compound & symmetry & case & functional & result \\
\hline
CuSbAs$_2$ & No. 122 & (112) surface plane & r²SCAN & adsorption energy of H by r2SCAN -0.546 eV \\
indium tin selenide In$_2$SnSe & No. 122 & - & HSE06+D3 & theoretical least direct gap 0.30 eV; theoretical band gap with spin-orbit coupling 0.21 eV; density 5.62 g/cm³; energy above competing phases 91 meV/atom \\
copper cadmium gallium telluride CuCd$_2$GaTe$_4$ & No. 82 & neutral Cd monovacancy & r2SCAN+rVV10 & change of the net moment by a vacancy 0.00 μB \\
hafnium silicide Hf$_3$Si$_2$ & No. 127 & (301) surface plane & r²SCAN & surface energy 2.32 J/m² \\
Ir$_2$Ti$_6$CuSr$_7$O$_{24}$ & No. 8 & - & r²SCAN & density 6.03 g/cm³; energy above competing phases 50 meV/atom; cohesive energy 6.06 eV/atom; states at Fermi level 0.10 per eV per atom \\
sodium silver telluride NaAgTe & No. 62 & - & G0W0 with spin-orbit coupling & theoretical band gap 1.29 eV \\
6H-AlCaSi & No. 194 & - & GGA-PBEsol & surface energy of the lowest termination of the easiest face 0.96 J/m² \\
Ti$_2$NbMo$_2$ intermetallic & No. 166 & (10$\bar{1}$4) surface plane & r²SCAN & work function 3.58 eV \\
palladium copper telluride Pd$_6$CuTe & No. 225 & (311) surface plane & r²SCAN & surface energy 1.26 J/m² \\
CuWGe$_{24}$Si$_{32}$P$_6$ & No. 1 & - & r²SCAN & shear modulus 56 GPa; Young's modulus 138 GPa \\
cadmium zinc telluride Cd$_2$ZnTe$_3$ & No. 9 & - & r2SCAN+rVV10 & binding energy of a hydrogen-like donor 12.3 meV; orbital radius of a hydrogen-like donor 55.3 Å; static permittivity that screens a point charge 10.5 \\
Hg$_2$GeTe$_4$ & No. 82 & neutral Te monovacancy & r²SCAN & change of the net moment by a vacancy 0.00 μB \\